Calculated properties

| Compound | Symmetry | Theory | Remark | Largest atomic moment [μB] | Magnetisation [T] |
|---|---|---|---|---|---|
| Li24RuNb7O32 | R3m | PBE0 | the magnetic order is undecided | 1.53 | 0.06 |